With vdW-DF2, we obtain for Mo$_{4}$S$_{5}$Se$_{3}$ [Cm] (biaxially strained by -2.4% in the (100) plane) a m$_{h}$* (harmonic average over directions) of 1.143 m₀, a strain energy of 15.93 meV atom⁻¹ and a mean in-plane stress σ$_{∥}$ (positive = tensile) of -5.080 GPa.

With MACE-MPA-0 (machine-learned potential), we obtain for PbCaO$_{2}$ [P$\bar{6}$m2] a Hill shear modulus of 29.51 GPa, a Hill-averaged Young's modulus of 80.33 GPa, an elastic tensor component C$_{11}$ of 139.5 GPa, an elastic tensor component C$_{12}$ of 91.41 GPa, an elastic tensor component C$_{13}$ of 46.14 GPa and an elastic tensor component C$_{33}$ of 222.6 GPa.

With DFT (PBE), we obtain for Sn$_{2}$GeSi$_{2}$ [R3m] an E$_{form}$ of 0.2 eV per atom.

Calculations on GaAl$_{2}$ [P$\bar{3}$m1] (uniaxial strain ∥ [0001]: -1.5%) with DFT (PBE) (remark: doubtful) yield a strain energy of 1.595 meV atom⁻¹ and an axial stress under uniaxial loading (tensile positive) of -0.996 GPa.

Calculations on La$_{2}$FeAlO$_{6}$ [P4/mmm] with DFT (PBEsol) yield an E$_{form}$ of -2.9 eV per atom.

Calculations on MnZrO$_{3}$ [R3c] (biaxially strained by -3% in the (0001) plane, cell otherwise fixed) with MACE-MPA-0 (machine-learned potential) yield a strain energy of 31.51 meV atom⁻¹ and a mean in-plane stress σ$_{∥}$ (positive = tensile) of -13.63 GPa.

With DFT (PBE), we obtain for HfZr$_{2}$CN$_{2}$ [I4mm] a lattice parameter a of 3.257 angstrom, a cell parameter along the c axis of 13.91 angstrom, a mass density of 9.027 g/cc and a ⟨d$_{NN}$⟩ of 2.286 angstrom.

Calculations on ZrTi3O8 [Cm] (+2.4% biaxial strain in the (100) plane) with DFT (LDA) yield an effective mass of electrons of 2.23 m₀.